r2SCAN+rVV10 run on otherwise hydrogen-terminated Si(110) surface, band of the bend of SiH bonded to three Si (4 modes per cell) at the reacting site before the step PH3(g) → PH2* + H* (at two bonded surface atoms (bare Si and bare Si)), simulation cell of 1.3 nm² finished: intensity-weighted centroid of the harmonic frequencies = 626 1/cm, harmonic vibrational frequency upon H-to-D isotopic substitution = 468 1/cm
GGA-PBEsol run on bcc Mo(110) / fluorite PtAl2(110) junction, stack order bottom → top, 14:4 coincidence-lattice match, strained by at most 2.5%, twist angle 14° between consecutive crystals' close-packed rows (remark: the same calculation in r2SCAN missed its lab check; an idealized interface) finished: work of adhesion between lower Mo and upper PtAl2 = 3.58 J m⁻²
ωB97M-V/C-PCM//B3LYP-D4 run on H2O2 oxidation of the Ge–Ge linkage of GeH(GeH3)(OH)-GeH3 (a molecular model of germanium) in water, multistep oxidation in 1 M etchant with 3 extra explicit solvent waters (remark: this method missed its lab check; ωB97M-V's barriers for Ge and SiGe are far above those from measured etch rates) finished: Gibbs free energy barrier at 25 °C (largest rise from the reactants or any preceding minimum) = 153.0 kJ mol⁻¹, log₁₀(k_TST/s⁻¹) per bond (25 °C, [etchant] = 1 M) = -14.0
r²SCAN run on WSi2 (I4/mmm), C11b structure, in shear on (013) along [100], other stresses relaxed (remark: this method missed its lab check) finished: ideal shear strength (ISS) taken as the first peak in true stress = 30.3 GPa, normalized ideal shear strength τ_max/G = 0.137
ωB97X-D3(BJ) run on gas-phase abstraction Ir(MeCp)(chd) + Cl → Ir(cyclo[C(CH2)CHCHCHCH])(chd) + HCl, chd: 1,3-cyclohexadiene finished: d(C-H) for the reacting bond of reactant 1 = 1.10 Å, Mayer bond order (MBO) of the reactive C–H bond in the first reactant = 0.96, q_Hirshfeld(Ir) in the first reactant = 0.15 e, reaction-centre C charge in the first reactant by Hirshfeld partitioning = -0.11 e
DD-PBE0 run on F_O in a-InGaZnO4 (remark: a learned potential made the glass; not checked against measurements; some sites trap no further electrons; some of its traps are shallow in r2SCAN, and may ionise in a larger cell) finished: σ of ε(+1/-1) over sites = 0.39 eV
transition-state theory on HSE06-D3(BJ)//r2SCAN+rVV10 run on amorphous Al2O3 with 7.2 OH per nm², (1,3-cyclohexadiene)(p-cymene)ruthenium adsorbed, 1.11 nm² cell, gas at 10 Pa (remark: not checked against measurements; includes a surface proton's move; one patch of a glass that a learned potential made; the slab has a lower form) finished: base-10 logarithm of the equilibrium fractional coverage of the intact adsorbate at 250 °C, without reactions = -1.9
HSE06-D3(BJ)//r2SCAN+rVV10 run on amorphous HfO2 with 6.7 OH per nm², reaction OH* + Si(nBu)(OH)3 → C4H11O3Si* + H2O (Si(nBu)(OH)3 = butyltrihydroxysilane), 1.19 nm² cell (remark: not checked against measurements; one patch of a glass that a learned potential made) finished: ΔE_rxn (separated reactants → adsorbed products) = -2.13 eV, reaction energy from the separated reactants to the separated products = -1.18 eV, reaction energy for desorption of the gaseous product = 0.95 eV
ωB97M-V/C-PCM//B3LYP-D4 run on aqueous oxidation of the Si-Si bond of SiF-Si across the dimer of a nine-atom cage cut from Si(100) and capped with H (a cluster model of silicon) by peracetic acid, multistep oxidation in 1 M etchant with 3 extra explicit solvent waters (remark: this method missed its lab check) finished: Gibbs free energy barrier at 25 °C (largest rise from the reactants or any preceding minimum) = 85.4 kJ mol⁻¹, log₁₀(k_TST/s⁻¹) per bond (25 °C, [etchant] = 1 M) = -2.2
r²SCAN run on amorphous In-Zn oxide (In:Zn = 1:3), O atom (bonded to 1 In and 3 Zn; 2.92 Å from the defect) at an O vacancy holding two H (charge +2; as one H on metal and a hydroxyl; the missing O was bonded to 3 In and 1 Zn; nearest metals Zn at 2.1 Å, In at 2.1 Å, In at 2.2 Å, In at 2.7 Å and Zn at 2.8 Å) (remark: not checked against measurements; a learned potential made the glass; without the cell's charged background, about 0.2 eV higher per unit of positive charge; with the core hole its sign may differ) finished: initial-state oxygen 1s core-electron binding energy minus its mean value in the film without defects = 0.09 eV, initial-state oxygen 1s core-electron binding energy minus that of the same atom without the defect = -0.05 eV
ωB97M-V//ωB97X-D3(BJ) run on gaseous Hf(SiMe3)Cl2, name: dichloro(trimethylsilyl)hafnium (remark: not checked against measurements) finished: AIE (cation rearranges) = 6.07 eV
r²SCAN run on Ni2Si (Pnma, orthorhombic), slip along [010] on the (001) plane, slip between adjacent atomic layers 0.61 Å apart, cell setting with b < a < c finished: slip vector magnitude = 3.698 Å